Simulation summary

| Crystal | Theory | Calculated energy gap [eV] |
|---|---|---|
| 1T-SiTe2 | HSE06+D3(BJ) | 0.00 |